Computed values

DFT-PBEsol predicts that Fe2Pd5 [C2/c] has a bulk modulus of 191 GPa.
DFT-PBEsol gives CuLaO3 [Pbcm] a bulk modulus of 126 GPa.
DFT-r2SCAN gives AgCuGe2Sr [F222] a bulk modulus of 75 GPa.
EAM (force field) gives ordered W0.5Mo0.5Pd2 [P4/mmm] a bulk modulus of 144 GPa.
DFT-PBEsol predicts that GaScY [Pnma] has a bulk modulus of 67 GPa.
DFT-PBEsol predicts that Cu2P [P4/nmm] has a bulk modulus of 142 GPa.
PBEsol+SOC predicts that BaAgSn [P4/nmm] has a bulk modulus of 37 GPa.
MACE-MPA-0+D3(BJ) (machine-learned potential) predicts that Ag2CdP2S6 [C2/c] has a bulk modulus of 43 GPa.
Stillinger-Weber (force field) predicts that ordered Hg0.2Zn0.8Se0.2Te0.8 [R3m] has a bulk modulus of 54 GPa.
SevenNet-l3i5 (machine-learned potential) gives CoCr8 [I4/mmm] a bulk modulus of 213 GPa.
DFT-PBEsol predicts that BaF6PbSr [Imm2] has a bulk modulus of 69 GPa.
DFT-PBEsol gives Pd6Pt2Zn3Cd [I4mm] a bulk modulus of 185 GPa.